We ran rev-vdW-DF2 on an ordered monolayer of the carboxylic acid C12H22O2 (R-COOH → RCOO* + ½ H2, R = undec-10-enyl) on bare Au(111) surface (remark: this kind of calculation missed its lab check; without the herringbone reconstruction) and found that its surface coverage that minimizes the energy per molecule (out of 3.92, 4.58 and 5.49) is 5.49 molecules/nm².
We ran r2SCAN meta-GGA on C on N's site next to C on N's site in Si2N2O (space group Cmc21) (in its lowest form at each charge) (remark: the supercell may bias an open shell's anisotropy; not checked against measurements) and found that its strain derivative of the defect formation energy, dE_f/dε, for biaxial tension in the (001) plane, q = -1, EF at the VBM is -139 meV/% and its linear coefficient of E_f(ε) for uniaxial stress in the [100] direction, ε > 0 in tension, charge state -1, εF at the VBM is -56 meV/%.
We ran binary-encounter-Bethe (BEB) theory on G0W0 levels//ωB97X-D3(BJ) on gaseous CFI3 (name: fluorotriiodomethane) (remark: not checked against measurements) and found that its total electron impact ionisation cross-section at 10 eV is 0.181 Å², its total electron impact ionisation cross-section at 12 eV is 2.05 Å², its total electron impact ionisation cross-section at 15 eV is 5.35 Å², its total electron impact ionisation cross-section at 20 eV is 9.73 Å², its total electron impact ionisation cross-section at 30 eV is 15.1 Å² and its total electron impact ionisation cross-section at 50 eV is 18.4 Å².
When a surface N atom (bonded to H and Si, and to Zr of the adsorbate; accepting an H bond from N; level with the adsorbate-free surface's top heavy atom) beside the adsorbed product of the step N-H* + Zr(NMe2)4 → N-Zr(NMe2)3* + HNMe2 on SiO2(101) (α-cristobalite, 4.9 NH2 nm⁻²) (at a coverage of 0.61/nm²) is calculated with HSE06 ΔSCF on r2SCAN+rVV10 geometries (remark: its lab check passed, but had no case like this; one of several forms of this termination; the surface is metastable, as it has a lower form; the product may have lower forms), the N 1s binding energy (referenced to the vacuum level of the adsorbate-free surface, calibrated to one measured line) is 401.22 eV.
When a C dangling bond with three Si back bonds near the interface of SiO2 on 4H-SiC{0001} polar faces (0.8 Å into the 4H-SiC from interface 2, the C face, (000-1), of 4H-SiC against SiO2, total charge +1, reaction: among the atoms of C-H + H in a bond of the channel, a step that breaks C-H and Si-H and forms C-H and C-Si) is calculated with HSE06 hybrid DFT (remark: one path at one site in one model; this method missed its lab check), the initial-state energy relative to the neutral dangling bond, gas-phase H2 and a hole at the 4H-SiC valence-band maximum is -2.02 eV.
When a single Al adatom at an A step (with a square microfacet) of Mg(0001) is calculated with r2SCAN+rVV10 (remark: the adatom is metastable, as it's lower once it enters or rearranges the surface), the energy change on moving from the terrace to the foot of the step is -1.095 eV.
When the product complex of the gas-phase ligand exchange Ir(Me-amd)(CO)2 + Zn(C2H5)2 → Ir(C2H5)(CO)2 + Zn(Me-amd)(C2H5) (singlet; Me-amd: N,N'-dimethylacetamidinate) is calculated with ωB97X-D3(BJ), the r(Zn–N) for the bond made in the reaction is 1.97 Å and the MBO of the Zn–N bond that forms in the reaction is 0.69.
When the reaction Ca(NMe2)* + F* + HNMe2(g) → Ca(NMe2)2* + HF(g) at a top Ca atom (originally bonded to 7 F) on CaF2(111) (surface unit cell of 1.52 nm²) is calculated with r2SCAN+rVV10 (remark: not checked against measurements; a state may be metastable), the reaction energy of ligand uptake is 2.17 eV.
When Pt(CH3)2(CO)2 + SiF2 → Pt(SiF2CH3)(CH3)(CO)2 (insertion, gas phase) is calculated with transition-state theory with Eckart tunneling on PW6B95-D3(BJ)//ωB97X-D3(BJ) (remark: the same calculation in ωB97M-V missed its lab check on rates; may be far slower at low pressure), the log10(k∞/cm³ molecule⁻¹ s⁻¹) at 100 °C is -16.0, the log10(k∞/cm³ molecule⁻¹ s⁻¹) at 200 °C is -15.8, the log10(k∞/cm³ molecule⁻¹ s⁻¹) at 300 °C is -15.7 and the log10(k∞/cm³ molecule⁻¹ s⁻¹) at 400 °C is -15.5.
When GaN (P63mc) with Hf on 6.25% of the Ga sites (2.7×10²¹ cm⁻³) (periodic array of neutral dopants, at the undoped r2SCAN lattice, no spin-orbit coupling) is calculated with r2SCAN meta-GGA (remark: not checked against measurements), the band center of the second-lowest Hf d-derived conduction-band level relative to E_VBM is 4.89 eV, the bottom of the second-lowest Hf d level in the conduction band above the valence band edge is 4.23 eV, the upper band edge of the 2nd-lowest Hf d level in the CB above the VB edge is 5.56 eV, the electron filling of the second-lowest Hf d-derived level in the conduction band is 0.0 % and the localisation on Hf of the next-to-lowest Hf d level in the conduction band is 45 %.
We ran rev-vdW-DF2//r2SCAN+rVV10 on a neutral N atom on Si's site in Si(110) surface covered with adsorbed chlorine (surface cell area 1.25 nm²) (remark: r2SCAN+rVV10 missed its lab check; includes a rearrangement of the surface; includes the strain of a crowded layer) and found that its subsurface segregation energy from layer 6 to layer 2, negative if favored is -0.80 eV, its 6th-to-3rd-layer segregation energy, negative when segregation is favoured is -0.27 eV and its segregation energy to the 4th atomic layer from the 6th (negative = energetically favored) is -0.08 eV.
When the F-N pair (F_{O}–N_{O}) in wurtzite OZn (charge +1, Cs symmetry, local vibrational mode: the only one) is calculated with RPBE at r2SCAN's lattice (remark: its lab check passed, but had no case like this), the harmonic vibrational wavenumber is 642 cm⁻¹.